Within HSE06, ordered Ta1.5Nb0.5O5 (Cm, No. 8) (ε_biax = -0.8% in the (001) plane) is found to have a computed lowest direct band-gap energy E_dir of 3.549 eV, an E_strain of 3.274 meV atom⁻¹ and a mean in-plane normal stress in the tension-positive convention of -4.298 GPa. Within r²SCAN, WGeO4 (Pnna, No. 52) ((001) plane strained biaxially by +2%, remaining dimensions unchanged) is found to have an E_strain of 6.380 meV atom⁻¹ and a mean in-plane normal stress in the tension-positive convention of 4.134 GPa. In2Al2STe3 (P3m1) (+2% biaxial strain in the (0001) plane) was studied in PBEsol+D3(BJ), where its electron effective mass m* equals 0.16 m_e. Within HISS, FePd3Ni4 (I4/mmm, No. 139) is found to have an atomic volume of 13.5 Å³/atom. Within r²SCAN, Ga5C3N (P63mc, No. 186) is found to have a compression modulus of 154 GPa. InCuTiCl6 (P312, No. 149) (ε_biax = -0.75% in the (0001) plane) was studied in r2SCAN0, where its computed lowest direct band-gap energy E_dir equals 2.396 eV. Mg3Hg4Se7 (R3m) (R3m order with 29% unlike pairs) was studied in OFR2 (remark: doubtful: it includes the strain energy of another functional's geometry), where its formation energy from the elements equals -0.68 eV/atom. ordered Hg0.25Zn0.75S0.25Se0.75 (Cm, No. 8) ((001) plane strained biaxially by +2.4%, remaining dimensions unchanged) was studied in r²SCAN, where its electron effective mass m* equals 0.09 m_e.